Calculated properties

According to PET-OMAD-S (machine-learned potential), KLaTi2O6 [P4/mmm] (ordering with P4/mmm symmetry, 67% of pairs unlike) has an energy per atom referenced to the P4/mmm-ordered phase with 33% unlike pairs of 1.784 meV atom⁻¹.